Computed values

Compound & Space group & System & Theory & Remark & Result \\
\hline
SrFe2OS2 & No. 59 & - & hybrid DFT (HSE06) & - & computed band gap Eg 2.5 eV \\
Sm3TiSb5(11-21) surface & No. 193 & - & DFT (r2SCAN) & - & γ_surf 0.8 J m⁻² \\
ErSeI & No. 59 & - & r2SCAN+rVV10 & - & formation energy per atom -1.9 eV per atom \\
BiTeS3 & P21/m & (111) surface & r2SCAN+rVV10 & perhaps lowered by a distortion & γ_surf 0.1 J m⁻² \\
Pd2InTe & No. 187 & - & DFT (r2SCAN) & - & bulk modulus K 107 GPa \\
Ca3Bi2O & No. 63 & - & r2SCAN+rVV10 & - & G 26 GPa; Young modulus 66 GPa \\
PbZrO4 & No. 88 & - & HSEsol & - & formation energy per atom -2.2 eV per atom \\
K2CN2 & No. 12 & - & hybrid DFT (HSE06) & - & formation energy per atom -0.5 eV per atom \\
hexagonal tungsten bronze-type AlF3 & - & - & DFT (r2SCAN) & - & r2SCAN-BTE phonon thermal conductivity at 300 K, maximised over all directions 13.40 W m⁻¹ K⁻¹ \\
MnNi6Ge & No. 123 & - & DFT (PBEsol) & - & mean current spin polarization ⟨P⟩ (e-ph scattering only) 77 %; largest phonon-limited transport spin polarisation along any direction 77 %; magnitude of the average transport spin polarization (electron–phonon scattering only) 77 %; intrinsic (phonon-limited) resistivity along the easy transport direction at 300 K 8.97 micro-ohm cm \\
Ac4Ir2Cl & No. 166 & - & r2SCAN+D4 & - & bulk modulus K 37 GPa \\
Rb2PtAs2 & Cmcm & (110) surface & r2SCAN+rVV10 & - & γ_surf 0.3 J m⁻² \\